Formula  System  Method  Remark  Energy of the transition state relative to the gas-phase reactant [eV]
step CH$_3$OH* → CH$_3$O* + H* on TMM-precovered Ru(10$\bar{1}$5) (2.2 TMM/nm²)  1.35 nm² cell, tmm: trimethylenemethane  RPBE//rev-vdW-DF2  the layer has a lower arrangement that the search missed; counts from the reactant's rearranged layer; the top may be too high, as its layer is in a higher form than the reactant's; the search may have missed a lower arrangement of the layer; any barrier to entering the layer is left out  0.22